First-principles data

With PBEsol, we obtain for TiWCo5CuAl4 (space group Pmmm) a formation energy per atom of -0.37 eV atom⁻¹.